Computed values

Calculations on CsRbSBr3I3 (space group R3m) with DFT-PBEsol yield a calculated electronic band gap of 0.71 eV.